Relaxed structures from a DFT study of OOH adsorbed on Ru(0001) precovered with 2.9 PF3 per nm²

They can include metastable forms and reference structures, such as a clean host or a free molecule. Learned potentials proposed many of the starting structures, and made any amorphous part.

A slab (F9HO2P3Ru64), relaxed in rev-vdW-DF2 with the first 32 atoms held:
79
Lattice="10.8425 0 0 -5.4212 9.3898 0 0 0 22.5" pbc="T T F"
Ru 0 1.565 6
Ru 2.711 1.565 6
Ru 5.421 1.565 6
Ru 8.132 1.565 6
Ru -1.355 3.912 6
Ru 1.355 3.912 6
Ru 4.066 3.912 6
Ru 6.777 3.912 6
Ru -2.711 6.26 6
Ru 0 6.26 6
Ru 2.711 6.26 6
Ru 5.421 6.26 6
Ru -4.066 8.607 6
Ru -1.355 8.607 6
Ru 1.355 8.607 6
Ru 4.066 8.607 6
Ru 1.355 0.783 8.138
Ru 4.066 0.783 8.138
Ru 6.777 0.783 8.138
Ru 9.487 0.783 8.138
Ru 0 3.13 8.138
Ru 2.711 3.13 8.138
Ru 5.421 3.13 8.138
Ru 8.132 3.13 8.138
Ru -1.355 5.477 8.138
Ru 1.355 5.477 8.138
Ru 4.066 5.477 8.138
Ru 6.777 5.477 8.138
Ru -2.711 7.825 8.138
Ru 0 7.825 8.138
Ru 2.711 7.825 8.138
Ru 5.421 7.825 8.138
Ru 8.142 1.572 10.244
Ru 0.012 1.551 10.271
Ru 2.71 1.556 10.264
Ru 5.422 1.558 10.294
Ru -1.37 3.919 10.288
Ru 1.365 3.916 10.259
Ru 4.075 3.903 10.282
Ru 6.793 3.914 10.256
Ru 2.708 6.245 10.252
Ru -2.71 6.25 10.274
Ru 0.014 6.26 10.256
Ru 5.438 6.264 10.272
Ru -4.066 8.609 10.264
Ru -1.345 8.606 10.264
Ru 1.346 8.598 10.264
Ru 4.085 8.604 10.273
Ru 6.775 0.738 12.336
Ru 1.364 0.778 12.326
Ru 4.071 0.815 12.331
Ru 9.48 0.789 12.33
Ru 2.747 3.123 12.324
Ru -1.298 5.511 12.321
Ru 1.347 5.475 12.317
Ru 4.044 5.481 12.309
Ru 0.003 7.822 12.321
Ru 5.449 7.802 12.327
Ru 0.02 3.147 12.428
Ru 5.32 3.088 12.382
Ru 8.169 3.099 12.412
Ru 6.747 5.562 12.383
Ru -2.709 7.814 12.441
Ru 2.716 7.786 12.426
O 6.705 3.957 13.517
O 8.124 1.481 13.837
P 0.193 3.247 14.626
P 2.787 7.59 14.622
P -2.654 7.907 14.645
H 8.143 1.478 14.814
F 1.603 3.223 15.346
F -0.408 4.489 15.407
F 2.189 6.316 15.351
F 4.183 7.607 15.377
F -1.288 8.173 15.405
F -3.519 8.988 15.418
F -0.489 2.127 15.531
F -3.105 6.65 15.493
F 2.079 8.674 15.548

A slab (F9HO2P3Ru64), relaxed in rev-vdW-DF2 with the first 32 atoms held:
79
Lattice="10.8425 0 0 -5.4212 9.3898 0 0 0 22.5" pbc="T T F"
Ru 0 1.565 6
Ru 2.711 1.565 6
Ru 5.421 1.565 6
Ru 8.132 1.565 6
Ru -1.355 3.912 6
Ru 1.355 3.912 6
Ru 4.066 3.912 6
Ru 6.777 3.912 6
Ru -2.711 6.26 6
Ru 0 6.26 6
Ru 2.711 6.26 6
Ru 5.421 6.26 6
Ru -4.066 8.607 6
Ru -1.355 8.607 6
Ru 1.355 8.607 6
Ru 4.066 8.607 6
Ru 1.355 0.783 8.138
Ru 4.066 0.783 8.138
Ru 6.777 0.783 8.138
Ru 9.487 0.783 8.138
Ru 0 3.13 8.138
Ru 2.711 3.13 8.138
Ru 5.421 3.13 8.138
Ru 8.132 3.13 8.138
Ru -1.355 5.477 8.138
Ru 1.355 5.477 8.138
Ru 4.066 5.477 8.138
Ru 6.777 5.477 8.138
Ru -2.711 7.825 8.138
Ru 0 7.825 8.138
Ru 2.711 7.825 8.138
Ru 5.421 7.825 8.138
Ru -2.722 6.26 10.245
Ru 4.055 8.61 10.248
Ru 0.009 1.556 10.269
Ru 2.715 1.558 10.265
Ru 5.409 1.578 10.265
Ru 8.145 1.563 10.277
Ru -1.349 3.91 10.3
Ru 1.355 3.911 10.257
Ru 4.083 3.906 10.281
Ru 6.768 3.909 10.257
Ru 5.434 6.24 10.286
Ru 0.014 6.252 10.276
Ru 2.715 6.258 10.263
Ru -4.056 8.616 10.266
Ru -1.349 8.616 10.276
Ru 1.367 8.588 10.254
Ru 1.362 0.781 12.323
Ru 4.055 0.796 12.324
Ru 9.493 0.819 12.325
Ru -0.032 3.119 12.328
Ru -1.31 5.499 12.343
Ru 1.349 5.49 12.318
Ru 4.021 5.501 12.318
Ru -2.704 7.83 12.332
Ru 0.021 7.828 12.304
Ru 2.698 7.794 12.315
Ru 6.77 0.73 12.438
Ru 2.717 3.133 12.442
Ru 5.37 3.078 12.383
Ru 8.205 3.071 12.378
Ru 6.79 5.535 12.42
Ru 5.398 7.833 12.435
O 6.776 3.858 13.53
O -2.585 6.323 13.845
P 6.677 0.59 14.639
P 2.603 3.15 14.644
P 5.224 7.946 14.628
H -2.628 6.379 14.819
F 4.678 9.251 15.345
F 5.283 0.731 15.386
F 2.242 1.822 15.429
F 1.581 4.101 15.395
F 4.326 6.9 15.409
F 1.725 8.659 15.38
F 7.479 1.616 15.532
F 3.882 3.542 15.489
F -4.326 7.78 15.547

A slab (F9HO2P3Ru64), relaxed in rev-vdW-DF2 with the first 32 atoms held:
79
Lattice="10.8425 0 0 -5.4212 9.3898 0 0 0 22.5" pbc="T T F"
Ru 0 1.565 6
Ru 2.711 1.565 6
Ru 5.421 1.565 6
Ru 8.132 1.565 6
Ru -1.355 3.912 6
Ru 1.355 3.912 6
Ru 4.066 3.912 6
Ru 6.777 3.912 6
Ru -2.711 6.26 6
Ru 0 6.26 6
Ru 2.711 6.26 6
Ru 5.421 6.26 6
Ru -4.066 8.607 6
Ru -1.355 8.607 6
Ru 1.355 8.607 6
Ru 4.066 8.607 6
Ru 1.355 0.783 8.138
Ru 4.066 0.783 8.138
Ru 6.777 0.783 8.138
Ru 9.487 0.783 8.138
Ru 0 3.13 8.138
Ru 2.711 3.13 8.138
Ru 5.421 3.13 8.138
Ru 8.132 3.13 8.138
Ru -1.355 5.477 8.138
Ru 1.355 5.477 8.138
Ru 4.066 5.477 8.138
Ru 6.777 5.477 8.138
Ru -2.711 7.825 8.138
Ru 0 7.825 8.138
Ru 2.711 7.825 8.138
Ru 5.421 7.825 8.138
Ru 0.01 1.565 10.266
Ru 2.722 1.557 10.265
Ru 5.418 1.559 10.256
Ru 8.14 1.558 10.269
Ru -1.341 3.907 10.274
Ru 1.347 3.912 10.25
Ru 4.071 3.914 10.279
Ru 6.789 3.921 10.268
Ru 5.428 6.247 10.27
Ru -2.719 6.264 10.251
Ru 0.015 6.257 10.265
Ru 2.725 6.255 10.269
Ru -4.052 8.608 10.268
Ru -1.345 8.595 10.28
Ru 1.357 8.6 10.287
Ru 4.059 8.61 10.255
Ru 4.039 0.736 12.329
Ru 1.363 0.78 12.325
Ru 9.518 0.786 12.32
Ru -0.006 3.102 12.326
Ru 5.449 3.147 12.342
Ru 8.119 3.092 12.345
Ru 1.369 5.498 12.325
Ru 4.063 5.483 12.326
Ru 6.765 5.506 12.324
Ru -2.702 7.845 12.328
Ru 0.01 7.838 12.33
Ru 2.694 7.81 12.324
Ru 6.774 0.798 12.355
Ru 2.698 3.134 12.439
Ru -1.352 5.482 12.425
Ru 5.415 7.824 12.445
O 6.816 2.331 13.816
P 2.686 3.116 14.637
P -1.401 5.433 14.63
P 5.364 7.858 14.648
F 1.724 2.144 15.433
O 7.074 2.321 15.353
F 4.017 2.735 15.44
F -0.757 4.216 15.409
F -2.791 5.441 15.386
F 4.985 6.544 15.448
F 4.382 8.841 15.405
F 2.364 4.432 15.453
F -0.713 6.59 15.462
F -4.17 8.219 15.462
H 6.146 2.433 15.654

A slab (F9HO2P3Ru64), relaxed in rev-vdW-DF2 with the first 32 atoms held:
79
Lattice="10.8425 0 0 -5.4212 9.3898 0 0 0 22.5" pbc="T T F"
Ru 0 1.565 6
Ru 2.711 1.565 6
Ru 5.421 1.565 6
Ru 8.132 1.565 6
Ru -1.355 3.912 6
Ru 1.355 3.912 6
Ru 4.066 3.912 6
Ru 6.777 3.912 6
Ru -2.711 6.26 6
Ru 0 6.26 6
Ru 2.711 6.26 6
Ru 5.421 6.26 6
Ru -4.066 8.607 6
Ru -1.355 8.607 6
Ru 1.355 8.607 6
Ru 4.066 8.607 6
Ru 1.355 0.783 8.138
Ru 4.066 0.783 8.138
Ru 6.777 0.783 8.138
Ru 9.487 0.783 8.138
Ru 0 3.13 8.138
Ru 2.711 3.13 8.138
Ru 5.421 3.13 8.138
Ru 8.132 3.13 8.138
Ru -1.355 5.477 8.138
Ru 1.355 5.477 8.138
Ru 4.066 5.477 8.138
Ru 6.777 5.477 8.138
Ru -2.711 7.825 8.138
Ru 0 7.825 8.138
Ru 2.711 7.825 8.138
Ru 5.421 7.825 8.138
Ru -4.072 8.611 10.244
Ru 0.009 1.569 10.27
Ru 2.727 1.562 10.28
Ru 5.424 1.56 10.29
Ru 8.129 1.572 10.254
Ru -1.341 3.915 10.257
Ru 1.363 3.902 10.266
Ru 4.06 3.911 10.251
Ru 6.786 3.905 10.28
Ru -2.696 6.248 10.28
Ru -0.012 6.267 10.253
Ru 2.712 6.262 10.27
Ru 5.432 6.267 10.265
Ru -1.34 8.608 10.265
Ru 1.368 8.597 10.256
Ru 4.064 8.595 10.273
Ru 1.372 0.802 12.317
Ru 4.032 0.782 12.333
Ru -0.013 3.13 12.321
Ru 2.696 3.086 12.323
Ru -1.367 5.436 12.322
Ru 4.1 5.489 12.315
Ru 6.761 5.499 12.336
Ru 2.704 7.838 12.322
Ru 5.424 7.84 12.314
Ru 0.033 7.865 12.318
Ru 6.759 0.802 12.381
Ru 9.521 0.758 12.449
Ru 8.142 3.119 12.405
Ru 1.334 5.489 12.429
Ru -2.709 7.83 12.436
Ru 5.424 3.134 12.469
O 6.825 2.309 13.712
O 5.379 4.791 13.879
P 9.642 0.617 14.648
P 1.45 5.43 14.627
P -2.608 7.868 14.635
H 5.362 4.725 14.853
F 2.508 4.472 15.335
F 4.86 8.703 15.301
F 1.819 6.737 15.442
F -1.225 7.638 15.376
F -3.029 9.168 15.435
F 8.348 0.653 15.546
F -0.356 1.678 15.465
F 0.201 4.994 15.492
F -3.455 6.832 15.487

A slab (F9HO2P3Ru64), relaxed in rev-vdW-DF2 with the first 32 atoms held:
79
Lattice="10.8425 0 0 -5.4212 9.3898 0 0 0 22.5" pbc="T T F"
Ru 0 1.565 6
Ru 2.711 1.565 6
Ru 5.421 1.565 6
Ru 8.132 1.565 6
Ru -1.355 3.912 6
Ru 1.355 3.912 6
Ru 4.066 3.912 6
Ru 6.777 3.912 6
Ru -2.711 6.26 6
Ru 0 6.26 6
Ru 2.711 6.26 6
Ru 5.421 6.26 6
Ru -4.066 8.607 6
Ru -1.355 8.607 6
Ru 1.355 8.607 6
Ru 4.066 8.607 6
Ru 1.355 0.783 8.138
Ru 4.066 0.783 8.138
Ru 6.777 0.783 8.138
Ru 9.487 0.783 8.138
Ru 0 3.13 8.138
Ru 2.711 3.13 8.138
Ru 5.421 3.13 8.138
Ru 8.132 3.13 8.138
Ru -1.355 5.477 8.138
Ru 1.355 5.477 8.138
Ru 4.066 5.477 8.138
Ru 6.777 5.477 8.138
Ru -2.711 7.825 8.138
Ru 0 7.825 8.138
Ru 2.711 7.825 8.138
Ru 5.421 7.825 8.138
Ru 8.15 1.557 10.248
Ru 0.005 1.556 10.268
Ru 2.715 1.559 10.264
Ru 5.42 1.561 10.271
Ru -1.352 3.918 10.271
Ru 1.369 3.913 10.263
Ru 4.068 3.91 10.286
Ru 6.782 3.914 10.271
Ru -2.698 6.247 10.263
Ru 2.72 6.248 10.263
Ru 0.002 6.259 10.258
Ru 5.425 6.26 10.263
Ru -4.067 8.606 10.264
Ru -1.34 8.607 10.263
Ru 1.352 8.6 10.277
Ru 4.074 8.608 10.27
Ru 1.351 0.78 12.327
Ru 4.042 0.781 12.325
Ru 6.763 0.795 12.339
Ru 9.531 0.753 12.325
Ru 2.724 3.122 12.327
Ru 8.098 3.126 12.349
Ru -1.345 5.486 12.323
Ru 1.358 5.473 12.324
Ru 4.079 5.464 12.328
Ru 6.765 5.5 12.323
Ru -0.002 7.809 12.324
Ru 5.423 7.83 12.325
Ru 0.006 3.133 12.424
Ru 5.435 3.126 12.355
Ru -2.706 7.824 12.439
Ru 2.713 7.812 12.438
O 6.771 2.383 13.817
P -0.08 3.131 14.628
P -2.703 7.808 14.644
P 2.731 7.754 14.637
F -0.88 1.982 15.38
O 6.716 2.606 15.353
F -0.716 4.353 15.406
F -3.242 6.542 15.424
F 1.883 6.672 15.423
F 4.089 7.552 15.426
F -1.339 7.966 15.435
F -3.521 8.901 15.446
F 1.251 3.026 15.475
F 2.227 9.017 15.475
H 7.144 1.77 15.637
